Simulation summary

Crystal & Method & Shortest Re-Re distance [Å] \\
\hline
(20$\bar{2}$1)[1$\bar{2}$10] STGB in hcp Re & r2SCAN & 2.47 \\